Simulation summary

Task: estimate the r2SCAN meta-GGA result for an O atom (bonded to 2 In and 1 Ga; 3.44 Å from the defect) at an O vacancy holding one H (charge -1; as H on metal; the missing O was bonded to 2 In and 1 Ga; nearest metals In at 1.9 Å, In at 1.9 Å, Ga at 1.9 Å, In at 3.3 Å and Ga at 3.5 Å) in amorphous In-Ga oxide (In:Ga = 1:2) (remark: not checked against measurements; a learned potential made the glass; metals trap two of the electrons, and in HSE06 such forms are almost never as stable as charge +1; without the cell's charged background, about 0.2 eV higher per unit of positive charge; with the core hole its sign may differ).
Answer: initial-state O 1s core-level binding energy shift relative to the O average in the defect-free film -0.49 eV and defect-induced initial-state shift in the O 1s binding energy of the same atom -0.35 eV

Q: What does r2SCAN meta-GGA give for an O atom (bonded to 4 In; 3.11 Å from the defect) at interstitial H (charge -1; as a hydroxyl; nearest metals Ga at 2.4 Å, In at 2.5 Å, In at 2.6 Å, Ga at 2.9 Å and In at 3.1 Å) in amorphous indium gallium zinc oxide with an atomic ratio of In:Ga:Zn = 3:1:1 (remark: not checked against measurements; a learned potential made the glass; it may ionize in a larger cell; metals trap two of the electrons, and in HSE06 such forms are almost never as stable as charge +1; includes a lasting rearrangement of the glass; without the cell's charged background, about 0.2 eV higher per unit of positive charge; with the core hole its sign may differ)?
A: The initial-state O 1s core-level binding energy shift relative to the O average in the defect-free film is -0.66 eV and the defect-induced initial-state shift in the O 1s binding energy of the same atom is -0.55 eV.